Simulation summary

Formula, Space group, Theory, Result
Pd7InBi2Te2, I4/mmm, r²SCAN, average Bader charge of Pd -0.27 e; average Bader charge of In 0.83 e; average Bader charge of Bi 0.48 e; average Bader charge of Te 0.05 e
intermetallic Zr₂Cu₅Al, Pbam, r²SCAN, average Bader charge of Zr 1.50 e; average Bader charge of Cu -0.90 e; average Bader charge of Al 1.52 e
copper manganese germanide (Cu₂MnGe), P4/mmm, r²SCAN, average Bader charge of Cu -0.13 e; average Bader charge of Mn 0.66 e; average Bader charge of Ge -0.40 e
rubidium silver europium fluoride (Rb₂AgEuF₆), P1̄, r²SCAN, average Bader charge of Rb 0.91 e; average Bader charge of Ag 0.83 e; average Bader charge of Eu 2.20 e; average Bader charge of F -0.81 e
intermetallic Ba₄In₆Bi₇, Im3̄m, r2SCAN+rVV10, average Bader charge of Ba 1.24 e; average Bader charge of In -0.14 e; average Bader charge of Bi -0.59 e
ordered Mg₇In₀.₅Al₀.₅, P4/mmm, r²SCAN, average Bader charge of Mg 0.53 e; average Bader charge of In -3.40 e; average Bader charge of Al -3.96 e
intermetallic Hf₂Zr₃Ga₃, P6₃/mcm, r²SCAN, average Bader charge of Hf 1.04 e; average Bader charge of Zr 1.12 e; average Bader charge of Ga -1.81 e
rubidium potassium uranium fluoride (Rb₂KUF₆), P2₁/c, r2SCAN+U, average Bader charge of Rb 0.90 e; average Bader charge of K 0.89 e; average Bader charge of U 2.32 e; average Bader charge of F -0.84 e
intermetallic YPd₂Zn₅, Immm, r²SCAN, average Bader charge of Y 1.75 e; average Bader charge of Pd -1.03 e; average Bader charge of Zn 0.06 e
intermetallic ScCoGa, P6̄2m, r²SCAN, average Bader charge of Sc 1.50 e; average Bader charge of Co -1.06 e; average Bader charge of Ga -0.44 e
Hg2SeO2F2, P2/c, r2SCAN+rVV10, average Bader charge of Hg 0.68 e; average Bader charge of Se 2.17 e; average Bader charge of O -1.06 e; average Bader charge of F -0.70 e
NdBr₂F, R3m, r2SCAN+rVV10, average Bader charge of Nd 2.19 e; average Bader charge of Br -0.68 e; average Bader charge of F -0.84 e
MgCo4B4, P42/nmc, r²SCAN, average Bader charge of Mg 1.69 e; average Bader charge of Co -0.07 e; average Bader charge of B -0.36 e
VS, Cmcm, r²SCAN, average Bader charge of V 1.30 e; average Bader charge of S -1.30 e
lanthanum titanium iridium germanide (La₂TiIr₄Ge₃), P4̄m2, r²SCAN, average Bader charge of La 1.59 e; average Bader charge of Ti 1.39 e; average Bader charge of Ir -1.25 e; average Bader charge of Ge 0.14 e
Mg2Ni, I4/mcm, r²SCAN, average Bader charge of Mg 1.39 e; average Bader charge of Ni -2.78 e
yttrium nickel phosphide (Y₂Ni₁₂P₇), P6̄, r²SCAN, average Bader charge of Y 1.71 e; average Bader charge of Ni 0.10 e; average Bader charge of P -0.66 e
Li₂HPO₃·H₂O, P2₁/c, r2SCAN+rVV10, average Bader charge of Li 0.90 e; average Bader charge of H 0.21 e; average Bader charge of P 3.68 e; average Bader charge of O -1.53 e
intermetallic Y₂Al₃, Cmce, r²SCAN, average Bader charge of Y 1.47 e; average Bader charge of Al -0.98 e
intermetallic Co₂Rh₅Pt₂, C2/m, r²SCAN, average Bader charge of Co 0.56 e; average Bader charge of Rh -0.04 e; average Bader charge of Pt -0.47 e
Y3Pd2Au3, P-62m, r²SCAN, average Bader charge of Y 1.79 e; average Bader charge of Pd -1.19 e; average Bader charge of Au -0.99 e
strontium technetium bromide (SrTcBr₆), C2/m, r2SCAN+rVV10, average Bader charge of Sr 1.61 e; average Bader charge of Tc 1.44 e; average Bader charge of Br -0.51 e
PdSe2O5, C2/c, r2SCAN+rVV10, average Bader charge of Pd 0.99 e; average Bader charge of Se 2.12 e; average Bader charge of O -1.05 e
Bi₂Mo₃O₁₀(TeO₃)₂, C2/c, r²SCAN, average Bader charge of Bi 2.12 e; average Bader charge of Mo 2.83 e; average Bader charge of Te 2.43 e; average Bader charge of O -1.10 e